DFT results

Q: What does PET-OMat-S (machine-learned potential) give for Al3 Ni1 Ti2 (space group R-3m)?
A: The arithmetic mean of the Voigt and Reuss shear moduli is 88.20 GPa, the isotropic Young's modulus in the Voigt–Reuss–Hill (VRH) scheme is 214.8 GPa, the elastic stiffness coefficient c11 is 239.3 GPa, the elastic stiffness coefficient c12 is 57.75 GPa, the elastic stiffness coefficient c13 is 74.81 GPa and the elastic stiffness coefficient c33 is 248.8 GPa.

Task: estimate the DFT-r2SCAN result for BeZnSi2Sb3P (space group P1).
Answer: enthalpy of formation -0.06 eV/atom

Q: What does N12 give for Ag1 Al2 Na1 S4 (space group I-4) ((001) biaxial strain, ε = +2%)?
A: The V/N is 21.4 Å^3/atom.

Task: estimate the DFT-HSE06 result for Al1 Ga1 N2 (space group R3m) ((0001) biaxial strain, ε = -1.6%).
Answer: computed direct band gap 4.007 eV

Q: What does DFT (LDA) give for Mg1 Te5 Zn4 (space group I-4) (remark: doubtful: it includes the strain energy of another functional's geometry)?
A: The enthalpy of formation is -0.47 eV/atom.

Task: estimate the optB88-vdW result for Al1 Mo5 (space group Cmmm).
Answer: V/N 15.8 Å^3/atom

Task: estimate the DFT (LDA) result for Ni1 P1 Rh1 (space group F-43m) (using the CuNiP cell parameters).
Answer: DOS near E_F (about ±0.2 eV) 0.470 states/eV per atom, average Fermi velocity 4.915 10⁵ m/s and largest atomic spin magnetic moment 0.000 Bohr magnetons

Task: estimate the DFT-r2SCAN result for Cd1 S1 Se3 Zn3 (space group Cm) (remark: without LO-TO splitting).
Answer: ω_max(Γ) 295 1/cm

Experiment gives unstrained MgCd3 (ordered hcp, P63/mmc) an electron–phonon coupling constant of 0.33 (approximate, from point-contact EPI function, point-contact spectroscopy).
Task: estimate the DFT-r2SCAN result for MgCd3 (space group I4/mmm) (on the lattice of MgAg3).
Answer: phonon-limited in-plane resistivity ρ_ab at room temperature 3.465 μΩ-cm, phonon resistivity ρ_ph parallel to c at room temperature 3.667 μΩ-cm, electron-phonon coupling strength λ 0.240 and electron mean free path at room temperature 26.65 nm

Task: estimate the DFT-r2SCAN result for In1 Ni2 Si2 (space group I4/mmm) (using the MgNi2Si2 cell parameters).
Answer: DOS near E_F (about ±0.2 eV) 0.518 states/eV per atom, direction-averaged Drude plasma frequency 6.601 eV, ω_p (basal plane) 6.617 eV, c-axis Drude plasma frequency 6.569 eV, directionally averaged resistivity–mean free path product 7.729 10⁻¹⁶ Ω m² and in-plane ρ_0 × λ (⊥ c) 7.535 10⁻¹⁶ Ω m²

Task: estimate the DFT-HSE06 result for TlGa2Al3As6 (space group P3m1).
Answer: computed band gap 0.79 eV

Task: estimate the DFT-PBEsol result for Lu1 P2 Ti2 Zr1 (space group I4mm) (remark: without LO-TO splitting).
Answer: ω_max(Γ) 355 1/cm

Q: What does rev-vdW-DF2 give for HgPt3Al8 (space group Pm-3m)?
A: The computed band gap is 0.00 eV.

Q: What does DFT-PBEsol give for Br1 F2 Na1 (space group P63/mmc) (4 GPa) (remark: doubtful)?
A: The mean high-frequency relative permittivity is 2.596 and the directionally averaged long-wavelength refractive index is 1.611.

Task: estimate the PET-OMAD-S (machine-learned potential) result for Bi4 Rh4 S1 Se3 (space group R3) (uniaxial strain ∥ [11-20]: +0.8%).
Answer: V/N 20.3 Å^3/atom

Q: What does OFR2 give for BaS3 (space group Aea2) (-1.2% uniaxial strain along [010])?
A: The total energy per atom referenced to zero strain is 0.316 meV per atom and the σ (uniaxial, tension positive) is -0.299 GPa.